Calculated properties

Crystal  Space group  Case  Method  Remark  Result
La4As2SSe2  C2/m  uniaxial strain ε = +1% along [010]  CHGNet 0.3.0 (machine-learned potential)  -  energy difference ΔE with respect to the unstrained lattice 0.389 meV/atom; uniaxial tensile stress (negative in compression) 0.397 GPa
Co5Al4  I4/mmm  -3% (001) biaxial strain  PBEsol  -  energy difference ΔE with respect to the unstrained lattice 17.32 meV/atom; mean in-plane stress σ∥ (positive = tensile) -7.588 GPa
Fe3B  Pnma  -1% (010) biaxial strain  r2SCAN  doubtful  energy difference ΔE with respect to the unstrained lattice 2.133 meV/atom; mean in-plane stress σ∥ (positive = tensile) -3.537 GPa
ZrMoSn2S8  C2/m  uniaxial strain ε = +2.4% along [100]  PET-MAD-S 1.6 (machine-learned potential)  -  energy difference ΔE with respect to the unstrained lattice 3.043 meV/atom; uniaxial tensile stress (negative in compression) 1.760 GPa
Cd2ZnS2Te  P3m1  uniaxial strain ε = -1.5% along [1-100]  PET-OMat-S (machine-learned potential)  -  energy difference ΔE with respect to the unstrained lattice 0.833 meV/atom; uniaxial tensile stress (negative in compression) -0.642 GPa
Na2BaSrB2O6  Cm  +1% (100) biaxial strain  r2SCAN  -  energy difference ΔE with respect to the unstrained lattice 0.987 meV/atom; mean in-plane stress σ∥ (positive = tensile) 1.403 GPa
RuCoNiCu2Al5  Amm2  uniaxial strain ε = -1.2% along [001]  PET-OMat-S (machine-learned potential)  -  energy difference ΔE with respect to the unstrained lattice 1.206 meV/atom; uniaxial tensile stress (negative in compression) -2.498 GPa
Y9Al3SO2  P-3m1  uniaxial strain ε = +0.75% along [0001]  PET-OMat-S (machine-learned potential)  -  energy difference ΔE with respect to the unstrained lattice 0.359 meV/atom; uniaxial tensile stress (negative in compression) 0.663 GPa